First-principles data

* gas-phase abstraction reaction of SiCl(CH₃)₃ with CF₃ to give SiCl(CH₂)(CH₃)₂ and CHF₃: transition-state theory with Eckart tunneling on r²SCAN-D4//ωB97X-D3(BJ) log₁₀ of the second-order rate constant (cm³ molecule⁻¹ s⁻¹) in the infinite-pressure limit at 100 °C -16.4, log₁₀ of the second-order rate constant (cm³ molecule⁻¹ s⁻¹) in the infinite-pressure limit at 200 °C -15.9, log₁₀ of the second-order rate constant (cm³ molecule⁻¹ s⁻¹) in the infinite-pressure limit at 300 °C -15.6, log₁₀ of the second-order rate constant (cm³ molecule⁻¹ s⁻¹) in the infinite-pressure limit at 400 °C -15.3
* (101) surface of α-cristobalite SiO₂ with 4.9 Q³ silanols per nm², reaction O-Sn(iPr)(NMe2)2* + NH3 → O-Sn(iPr)(NH2)(NMe2)* + HNMe2 (co-reactant's ligand exchange; following O-H* + Sn(iPr)(NMe2)3 → O-Sn(iPr)(NMe2)2* + HNMe2; the grafted Sn is bonded to one O of the surface), A_cell = 1.63 nm²: r²SCAN+rVV10 (remark: not checked against measurements) initial-state adsorption energy ΔE_ads (negative if energetically favourable) -0.67 eV, final-state energy with the by-product desorbed, referenced to the isolated reactants 0.21 eV, net energy change from isolated reactants to isolated products at the most favorable site examined -0.08 eV, ΔE (separated reactants → adsorbed products, before desorption) -0.31 eV, desorption energy of the gas-phase product 0.52 eV